Simulation summary

With r²SCAN on HSE06 geometries, we obtain for Ba on Hf's site next to a vacancy of O in monoclinic HfO2 (P21/c) (charge -3, spin 1/2, on the O site with 3 Hf at a mean 2.08 Å, about C1 symmetry) a net spin on all the Ba atoms of 0.02 electrons, a net spin on all the Hf atoms of 0.65 electrons and a net spin on all the O atoms of 0.33 electrons.